Calculated properties

Within ωB97M-V//r2SCAN+rVV10, CO on the (101) surface of α-cristobalite SiO2 carrying 4.9 Si–CH3 groups per nm² (coverage 0.61 × 10¹⁴ cm⁻², molecular state) (remark: not checked against measurements; at best metastable, as a reacted form is lower in r2SCAN+rVV10) is found to have an adsorption energy (negative if bound) of -0.13 eV.